{"formula": "cubic RuZn7", "sg": "Fm-3m", "case": "+1% axial strain in the [001] direction", "xc": "r2SCAN meta-GGA", "volume [Å³/atom]": 13.8}
{"formula": "rhombohedral Ni2O3", "sg": "R-3m", "case": "4.5 GPa", "xc": "r2SCAN+rVV10", "volume [Å³/atom]": 9.3}
{"formula": "Pd5Pt", "sg": "P-62m", "xc": "MACE-MPA-0 (machine-learned potential)", "volume [Å³/atom]": 15.6}
{"formula": "VSn4", "sg": "I-42m", "case": "+1% uniaxial strain along [100]", "xc": "DFT (PBEsol)", "N(E) within ~0.4 eV of EF [states/eV per atom]": 0.624, "elastic strain energy [meV per atom]": 0.436, "uniaxial stress (tension positive) [GPa]": 0.414}
{"formula": "tetragonal MgAg2ZrSe4", "sg": "I-4", "case": "at the lattice parameters of MgAg2TiSe4", "xc": "r2SCAN meta-GGA", "directionally averaged hole effective mass (harmonic mean) [m_0]": 1.056}
{"formula": "Si5Ge3Sn2", "sg": "Cm", "case": "+1.5% uniaxial strain along [001], other dimensions held", "xc": "GFN1-xTB (tight binding)", "elastic strain energy [meV per atom]": 2.337, "uniaxial stress (tension positive) [GPa]": 2.023}
{"formula": "trigonal HgCl2", "sg": "P-3m1", "xc": "rVV10", "remark": "doubtful: it includes the strain energy of another functional's geometry", "energy relative to the Pnma phase [meV per atom]": 17.37}
{"formula": "rhombohedral Cd3Be2Te5", "sg": "R3m", "xc": "r2SCAN meta-GGA", "effective mass of electrons [m_0]": 0.14}
{"formula": "monoclinic C3H9IGe", "sg": "P21/m", "xc": "SG4", "remark": "doubtful: it includes the strain energy of another functional's geometry", "formation enthalpy [eV atom⁻¹]": -0.19}
{"formula": "tetragonal Nb5Mn4Ru", "sg": "P4/mmm", "xc": "DFT (PBEsol)", "reflectance R at λ = 589 nm [%]": 67.18, "index of refraction n for 193 nm light": 0.816, "k (193 nm)": 2.962}
{"formula": "orthorhombic CH4N2Se", "sg": "P21212", "case": "1 GPa", "xc": "r2SCAN+D3(BJ)", "volume [Å³/atom]": 10.8}
{"formula": "orthorhombic Zr4CrCN4", "sg": "Imm2", "xc": "DFT (PBEsol)", "volume [Å³/atom]": 11.4}
{"formula": "orthorhombic Fe4Co2PtNi3", "sg": "Amm2", "xc": "r2SCAN meta-GGA", "longest Ni bond length in the first coordination shell [Å]": 2.616}
{"formula": "cubic TaPt2", "sg": "Fd-3m", "case": "at the lattice parameters of TaCo2", "xc": "OFR2", "calculated band-gap energy [eV]": 0.00}
{"formula": "Mn2FeCoNi2", "sg": "P3m1", "xc": "PET-OMat-S (machine-learned potential)", "lowest optical-branch frequency at the BZ center (negative for an imaginary mode) [cm⁻¹]": 147.2}
{"formula": "tetragonal Be4CdTe5", "sg": "I-4m2", "xc": "DFT (PBEsol)", "bulk modulus [GPa]": 56}